DFT results

## Dy₂Zn(SO₄)₂(TeO₃)₂ [#2]
GW (G0W0@r2SCAN) results
remark: 4f levels left out
theoretical energy band gap: 6.8 eV